Simulation summary

Calculations on scheelite DyVO₄ with r²SCAN yield a static k value of 15.